crystal, case, method, remark, transition-state energy relative to the gas-phase molecule and pristine glass [eV], energy barrier relative to the most stable pre-reaction complex at the bond [eV]
As2Se3 in the amorphous state, "reaction As-Se + HF → As-F + H-Se of one molecule with one As-Se bond, one representative site, d(As–Se) = 2.4 Å, ∠As–Se–As = 106°, attacked As bound to 3 Se, leaving Se to 2 As", rev-vdW-DF2 on r²SCAN+rVV10 geometries, "barely checked against measurements; a learned potential made the glass; probably about 0.2 eV too low, to judge by coupled cluster on molecules; the highest of 2 saddles; a higher saddle may lie on the way", 0.84, 1.10